h-boron nitride, vacancy-Be pair (V$_\text{B}$–Be$_\text{B}$), at the measured lattice, charge -1, spin 1/2, about C1 symmetry, nucleus: B with 3 N at 1.39 to 1.45 Å, 1.39 Å from the atom with the most spin by HSE06 (remark: in a test radical the isotropic part was over 25% off the all-electron value) → principal ¹¹B hyperfine coupling constant of smallest magnitude 0.50 MHz, intermediate-magnitude principal value of the ¹¹B hyperfine tensor -17.8 MHz, largest-magnitude principal value of A(¹¹B) -22.2 MHz, core spin-polarisation contribution to the ¹¹B Fermi contact term 1.19 MHz